Simulation summary

| compound | symmetry | case | theory | remark | electron work function [eV] |
|---|---|---|---|---|---|
| ScNiGa2 | Cmcm | (001) surface, 6.4 Å film | DFT-HSE06 | - | 4.12 |
| W2Mo | I4/mmm | (101) surface, 11.9 Å film | DFT-PBEsol | - | 4.18 |
| Mn₃Ni(100) surface | I4/mmm | 3.5 Å thick | AM05 | - | 3.37 |
| CoTeBr | Pmmn | free-standing 2D crystal, 2-layer slab | MVS | - | 6.07 |
| Zr₂PtGe₂(100) surface | P4/mbm | 13.1 Å thick | BEEF-vdW | - | 3.76 |
| Zr₂NiCu(001) surface | P2₁/m | 17.8 Å thick | DFT-HSE06 | - | 2.92 |
| Mn₂ZnGa(110) surface | Fm-3m | 6.2 Å thick | DFT-r2SCAN | - | 4.48 |
| FeAu4 | - | (101) film, about 8 Å thick ({551} on the underlying cubic axes), with Hg for the outermost Au | DFT-r2SCAN | - | 4.56 |
| Au₂AgZn | - | (110)-oriented slab, approximately 10 Å thick | BEEF-vdW | doubtful | 4.72 |
| IrSbAs(001) surface | P2₁/c | 11.7 Å thick | HISS | - | 4.83 |
| Sb₃Se₄ | - | free-standing 2D crystal | DFT-PBEsol | doubtful | 4.58 |
| ZrTaSi | - | (001)-oriented slab, thickness ≈ 7 Å, indices referred to the ordered cell, Ti substituted for the outermost Zr | HSE03+SOC | - | 3.83 |
| NiCu₃(11-20) surface | P-6m2 | 6.2 Å thick | DFT-PBEsol | - | 4.62 |
| TaMo | - | (001) film, about 11 Å thick ({110} on the underlying cubic axes), with Nb for the outermost Ta | DFT-HSE06 | - | 4.74 |
| Cu₂Ge₃O₈(100) surface | C2/m | 9.6 Å thick | DFT-PBEsol | not the ground state | 6.10 |
| MgY₂Se₃ | - | (001)-oriented slab, thickness ≈ 9 Å, indices referred to the ordered cell, Dy substituted for the outermost Y | DFT-PBEsol | - | 2.35 |
| MgLaIrSi₂(100) surface | I-4m2 | 8.2 Å thick | HSE03 | - | 3.60 |
| Pd₂InAl(110) surface | P4/mmm | 13.0 Å thick | r2SCAN+SOC | - | 4.66 |
| BaPdZn₂(001) surface | Cmcm | 11.3 Å thick | DFT-HSE06 | - | 3.35 |
| L12 AuCu₃(311) surface | - | 4.5 Å thick | DFT-HSE06 | - | 4.60 |
| WNi3Zn2 | P4/mmm | (101) surface, 5.1 Å film | r2SCAN+SOC | - | 4.37 |
| Mg₃Sc₄Cu(110) surface | P4/mmm | 6.9 Å thick | r2SCAN+D3(BJ) | - | 3.46 |
| TaNb₂W₂Mo(100) surface | Cmmm | 9.6 Å thick | DFT-PBEsol | - | 3.98 |
| TaNi(001) surface | P4/nmm | 11.5 Å thick | DFT-r2SCAN | - | 4.57 |